First-principles data

Crystal & Case & Functional & Remark & Length of the new Ge-H bond in the product [Å] \\
\hline
Ge(111), with one Cl on each top Ge atom & etch step (*Ge)3GeCl + H(g) → (*Ge)2GeHCl + *Ge• (H• breaking the Ge-Ge back bond), 1.25 nm² cell & r2SCAN+rVV10 & its electronic state is in doubt & 1.53 \\